With DFT-PBEsol, we obtain for HgZn2S3 [C2] a static dielectric constant ε_0 of 16.6.